Within GGA-PBE, GaAlPSb (R3m, #160) (+2% biaxial strain in the (0001) plane, other dimensions held) is found to have a nearest-neighbor distance averaged over all atoms of 2.494 Å, a shortest Sb–X distance (X in the first shell) of 2.632 Å and a d_max from Sb to its first coordination shell of 2.709 Å. HfNiSi (F-43m) (-2.25% biaxial strain in the (001) plane, other dimensions held) was studied in GGA-PBE, where its nearest-neighbor distance averaged over all atoms equals 2.467 Å, its shortest Hf–X distance (X in the first shell) equals 2.467 Å and its d_max from Hf to its first coordination shell equals 2.467 Å. PbCdSeTe (R3m) (on the lattice of PbZnSeTe) was studied in rVV10, where its nearest-neighbor distance averaged over all atoms equals 2.799 Å and its average of the 4 shortest interatomic distances from the Cd site equals 2.788 Å. Ir (iridium) was studied in LDA (remark: doubtful), where its nearest-neighbor distance averaged over all atoms equals 2.689 Å and its average of the 12 shortest interatomic distances from the Ir site equals 2.689 Å. CuCd (Pm-3m, #221) (+1.5% biaxial strain in the (001) plane, other dimensions held) was studied in r²SCAN, where its nearest-neighbor distance averaged over all atoms equals 2.759 Å, its shortest Cu–X distance (X in the first shell) equals 2.759 Å and its d_max from Cu to its first coordination shell equals 2.759 Å. zinc-blende GaSb (F-43m) (on the lattice of AlSb) was studied in r²SCAN, where its nearest-neighbor distance averaged over all atoms equals 2.675 Å and its average of the 4 shortest interatomic distances from the Ga site equals 2.675 Å. orthorhombic nickel monosilicide (Pnma, #62) (+1% uniaxial strain along [010], other dimensions held) was studied in GGA-PBEsol, where its nearest-neighbor distance averaged over all atoms equals 2.271 Å, its shortest Ni–X distance (X in the first shell) equals 2.271 Å and its d_max from Ni to its first coordination shell equals 2.673 Å. Within GGA-PBE, Ni2AlSb (P4mm, #99) (+3% biaxial strain in the (100) plane, other dimensions held) is found to have a nearest-neighbor distance averaged over all atoms of 2.527 Å, a shortest Al–X distance (X in the first shell) of 2.454 Å and a d_max from Al to its first coordination shell of 3.079 Å. Within PBE+D3(BJ), V3ZrSe6Te2 (Pm, #6) (on the lattice of Hf3ZrSe6Te2) is found to have a nearest-neighbor distance averaged over all atoms of 2.576 Å and an average of the 6 shortest interatomic distances from the V site of 2.621 Å. ScGeSe2I (I-4m2, #119) (-2.4% biaxial strain in the (001) plane, other dimensions held) was studied in GGA-PBEsol, where its nearest-neighbor distance averaged over all atoms equals 2.631 Å, its shortest Se–X distance (X in the first shell) equals 2.527 Å and its d_max from Se to its first coordination shell equals 2.664 Å. MgZnO2 (P3m1, #156) (+3% biaxial strain in the (0001) plane, other dimensions held) was studied in GGA-PBEsol, where its nearest-neighbor distance averaged over all atoms equals 2.004 Å, its shortest Zn–X distance (X in the first shell) equals 1.998 Å and its d_max from Zn to its first coordination shell equals 2.024 Å. GeSb (germanium antimonide) (Fm-3m, #225) (+3% biaxial strain in the (001) plane, other dimensions held) was studied in GGA-PBE, where its nearest-neighbor distance averaged over all atoms equals 2.911 Å, its shortest Ge–X distance (X in the first shell) equals 2.911 Å and its d_max from Ge to its first coordination shell equals 2.998 Å.